DFT results

*MoO$_2$Cl$_2$ → *MoO$_2$Cl + *Cl on Mo(110) predosed with oxygen to 6.2 atoms nm⁻², 1.12 nm² surface supercell by harmonic transition-state theory on RPBE//rev-vdW-DF2 (remark: the layer rearranges into a higher form than its reference, and a lower one may exist; no saddle, and the path may rise further; may be too fast, as any rise to the separated fragments isn't counted) -> log10 of the reaction probability per collision from the gas (300 °C, if the layer doesn't block it) 0.0